DFT results

Q: What does r2SCAN meta-GGA give for Mg2Be2As3 (space group R-3m)?
A: The resistivity at 300 K is 63.2 μΩ cm.

Q: What does r2SCAN meta-GGA give for Rb2Ti2O5 (space group C2/m)?
A: The density is 3.85 g/cm³, the energy above competing phases is -12 meV/atom and the cohesive energy is 5.69 eV/atom.

Q: What does r²SCAN+rVV10 give for Ba2AgF7 (space group C2/m)?
A: The volume is 16.1 Å³ per atom.

Task: estimate the r2SCAN meta-GGA result for MgPdAl2 (space group Fm-3m).
Answer: volume 15.6 Å³ per atom

Task: estimate the r²SCAN+rVV10 result for ordered InTeBr0.5Cl0.5 (space group Pm).
Answer: net magnetic moment 0.00 μB per atom

Task: estimate the HSE06 hybrid DFT result for TiO(SeO3) (space group P21/c) (remark: without LO-TO splitting).
Answer: highest zone-center phonon frequency 943 cm⁻¹

Q: What does phonons at Γ and the response to a field (r²SCAN) give for GeSeS (space group Cc) (temperature: 300, bands: hse06, carriers: holes, doping: 19)?
A: The static permittivity, as AMSET was given it is 8.6 and the polar phonon's effective energy is 27 meV.

Task: estimate the PBE0 result for MgGa2N2 (space group R-3m).
Answer: volume 11.6 Å³ per atom